{"formula": "zinc-blende InSb", "sg": "F-43m", "case": "N on Sb's site", "xc": "DD-RSH-CAM", "remark": "this charge state isn't settled", "distance from the N atom to its nearest neighbour, In (charge 0) [Å]": 2.30, "displacement of the N atom from the lattice site (charge 0) [Å]": 0.00}